formula & case & functional & remark & ⁶⁹Ga isotropic hyperfine coupling [MHz] & Ga-69 dipolar hyperfine constant A_dip (A∥ = A_iso + 2A_dip) [MHz] \\
\hline
GaN (gallium(III) nitride) & substitutional Ir impurity at the Ga site, charge +1, spin 1/2, about Cs symmetry, nucleus: Ga with 4 N at 1.94 to 1.98 Å, 3.26 Å from the atom with the most spin, mean of 2 alike & hybrid DFT (HSE06) & the isotropic part lacks core polarization & 35.4 & 2.67 \\